Calculations on SiMe3(OEt) adsorbed on Ru(0001), with a full layer of H in fcc hollows (molecularly adsorbed at 0.99 per nm²) with r2SCAN+rVV10 (remark: not checked against measurements) yield an electronic adsorption energy ΔE_ads, exothermic negative of -0.60 eV.

Calculations on O vacancy in a-In2O3 (180-atom model no. 2) with HSE06 + transition-state theory with r2SCAN prefactors (remark: a learned potential made the glass; not checked against measurements; corrected for the glass's own relaxation) yield an activation energy for defect diffusion (charge +2, 100–400 °C) of 0.94 eV and a log10 of the Arrhenius prefactor of the diffusivity in cm²/s for charge +2 between 100 and 400 °C of -1.7.